compound & space group & method & remark & ΔH$_f$ [eV atom⁻¹] & expt. \\
\hline
CoCu & Pmm2 & PBEsol & - & 0.15 & - \\
Ga2AlAs2Sb & Imm2 & LDA & - & -0.27 & - \\
gadolinium oxide (Gd$_2$O$_3$) & P6/mmm & SevenNet-l3i5 (machine-learned potential) & - & -3.27 & Gd2O3 (Ia-3): formation enthalpy = -1817.1 kJ/mol (298 K) \\
rutile tungsten dioxide & P4$_2$/mnm & PBE & - & -1.85 & WO2 (P21/c): formation enthalpy = -589.5 kJ/mol (298.15 K) \\
RbFeO2 & Pna21 & PBE+U & - & -1.78 & - \\
AgSn & P6$_3$/mmc & r2SCAN+D3(BJ) & doubtful: it includes the strain energy of another functional's geometry & 0.08 & - \\
Co$_2$GePd$_2$Si & P$\bar{6}$m2 & BLYP & not the ground state; doubtful: it includes the strain energy of another functional's geometry & 0.12 & - \\
thallium lead iodide (TlPbI$_3$) & Cmcm & WC & - & -0.86 & - \\
Ge$_4$NiRu & R$\bar{3}$m & PBEsol & - & -0.15 & - \\
AsGa$_2$P & P2$_1$3 & PBEsol & doubtful: it includes the strain energy of another functional's geometry & -0.21 & - \\
NbS$_5$Ta & Amm2 & PBEsol & - & -0.64 & - \\
WMoS4 & P-6m2 & PBE & doubtful: it includes the strain energy of another functional's geometry & -0.91 & - \\